(11-20)-oriented ordered Ga0.75Al0.25As0.75Sb0.25 surface in No. 160, 4.1 Å thick film
functional: GGA-PBEsol
ionization energy: 5.22 eV

(100)-oriented lanthanum vanadate surface in No. 125, 8.6 Å thick film
functional: MS-B86bl
ionization energy: 6.88 eV